Within PET-MAD-S 1.6 (machine-learned potential), the (001) surface of WMo2 (Fmmm) (6.7 Å film) is found to have a specific surface energy of 3.0 J/m2. Within SevenNet-0 (machine-learned potential), a (11-20) slab of rhombohedral NiSe (19.7 Å film) is found to have a specific surface energy of 0.3 J/m2. A (100) slab of Pd1 Pt1 Si2 (Pmn21, no. 31) (5.3 Å film) was studied in PET-OMat-S (machine-learned potential), where its specific surface energy equals 1.3 J/m2. A (010) slab of O1 Rb1 (Immm, no. 71) (11.9 Å film) was studied in r²SCAN, where its specific surface energy equals 0.3 J/m2. The (10-10) surface of WAl5 (P6322) (12.8 Å film) was studied in GGA-PBE, where its specific surface energy equals 2.0 J/m2. Within GGA-PBEsol, a (101) slab of As2 Ba1 Cr2 (I4/mmm, no. 139) (11.5 Å film) (remark: not the ground state) is found to have a specific surface energy of 1.1 J/m2. A (110) slab of zincblende ZnSe (F-43m, no. 216) (6.0 Å film) was studied in TPSS (remark: doubtful: it includes the strain energy of another functional's geometry), where its specific surface energy equals 0.3 J/m2. In experiments on it, the surface energy is 0.6 J/m² ((110) face, fracture energy, fracture experiments). Within PET-OMAD-S (machine-learned potential), a (11-20) slab of WC-type NbN (7.3 Å film) is found to have a specific surface energy of 2.8 J/m2. A (11-20) slab of ordered Ga0.8Al0.2Sb (R3m, no. 160) (4.3 Å film) was studied in GGA-PBEsol, where its specific surface energy equals 0.5 J/m2. The (0001) surface of Ti3Al (P63/mmc) (11.5 Å film) was studied in MACE-MPA-0 (machine-learned potential), where its specific surface energy equals 1.7 J/m2. The (100) surface of TiVCo2Si2 (Pmn21) (5.4 Å film) was studied in r²SCAN (remark: doubtful: it includes the strain energy of another functional's geometry), where its specific surface energy equals 2.9 J/m2. A (11-20) slab of As1 P1 Si1 Zn1 (R3m, no. 160) (7.8 Å film) was studied in GGA-PBEsol (remark: doubtful: it includes the strain energy of another functional's geometry), where its specific surface energy equals 0.6 J/m2. Within GGA-PBEsol, a (11-20) slab of Pb3 S2 Se1 (P-3m1, no. 164) (4.3 Å film) (remark: doubtful: it includes the strain energy of another functional's geometry) is found to have a specific surface energy of 0.3 J/m2. The (10-10) surface of SnPb2SeTe2 (P-3m1) (11.5 Å film) was studied in PET-OMAD-S (machine-learned potential), where its specific surface energy equals 0.4 J/m2. Within optB86b-vdW, a (110) slab of B4 Ru1 Zn1 (Pmm2, no. 25) (9.8 Å film) (remark: doubtful: it includes the strain energy of another functional's geometry) is found to have a specific surface energy of 1.3 J/m2. The (010) surface of Cu2SnS3 (Cc) (11.4 Å film) was studied in PET-OMat-S (machine-learned potential), where its specific surface energy equals 0.4 J/m2. A (010) slab of ordered HfTa0.5Nb0.5C2 (C2/m, no. 12) (8.1 Å film) was studied in GGA-PBE, where its specific surface energy equals 3.3 J/m2. Within PET-MAD-S 1.6 (machine-learned potential), a (11-20) slab of In1 Sc2 (P63/mmc, no. 194) (7.6 Å film) is found to have a specific surface energy of 1.3 J/m2. Within SevenNet-0 (machine-learned potential), the (11-20) surface of FeCo2 (P-6m2) (6.1 Å film) is found to have a specific surface energy of 2.1 J/m2. A (100) slab of P2 W1 (C2/m, no. 12) (14.8 Å film) was studied in vdW-DF2 (remark: doubtful: it includes the strain energy of another functional's geometry), where its specific surface energy equals 1.1 J/m2. The (11-20) surface of KTiSe2 (R3m) (7.5 Å film) was studied in LDA (remark: doubtful: it includes the strain energy of another functional's geometry), where its specific surface energy equals 0.4 J/m2. The (10-10) surface of wurtzite CdTe (P63mc) (15.9 Å film) was studied in LDA (remark: doubtful: it includes the strain energy of another functional's geometry), where its specific surface energy equals 0.3 J/m2. Within PET-MAD-S 1.6 (machine-learned potential), the (001) surface of AlSc2N3 (Immm) (13.9 Å film) is found to have a specific surface energy of 3.0 J/m2. Within PET-OMAD-S (machine-learned potential), a (10-10) slab of Al1 In1 O3 (P63/mmc, no. 194) (5.6 Å film) is found to have a specific surface energy of 1.0 J/m2. A (10-10) slab of Mn1 Sb1 (P63/mmc, no. 194) (3.4 Å film) was studied in vdW-DF2 (remark: doubtful: it includes the strain energy of another functional's geometry), where its specific surface energy equals 0.5 J/m2. The (010) surface of Ga3AlSb4 (Cm) (8.7 Å film) was studied in MACE-MPA-0 (machine-learned potential), where its specific surface energy equals 0.4 J/m2. A (100) slab of rutile TiO2 (4.6 Å film) was studied in WC (remark: doubtful: it includes the strain energy of another functional's geometry), where its specific surface energy equals 0.8 J/m2. As measured, TiO2 (rutile, P42/mnm) has a mean surface energy of 2.2 J/m² (calorimetry). A (010) slab of Al1 B3 Ga2 N6 (Cm, no. 8) (12.9 Å film) was studied in SCAN (remark: doubtful: it includes the strain energy of another functional's geometry), where its specific surface energy equals 0.3 J/m2. Within GGA-PBEsol, the (10-10) surface of nickeline (NiAs) (P63/mmc) (15.6 Å film) is found to have a specific surface energy of 1.0 J/m2. Within GGA-PBE, a (11-20) slab of ordered Ge0.5SiSn0.5C (P3m1, no. 156) (5.3 Å film) is found to have a specific surface energy of 0.9 J/m2. Within EAM (force field), a (100) slab of Ag1 Al3 (C2/m, no. 12) (14.3 Å film) is found to have a specific surface energy of 1.0 J/m2. A (11-20) slab of Nb2CP MAX phase (4.9 Å film) was studied in r²SCAN, where its specific surface energy equals 2.4 J/m2.